Compound & Symmetry & Functional & Average DOS within approximately ±0.4 eV of the Fermi level [states/eV per atom] \\
\hline
SrLaCo & Cmcm & AM05 & 1.365 \\
CaPd$_2$SiSn & I4mm, tetragonal & r2SCAN meta-GGA & 0.479 \\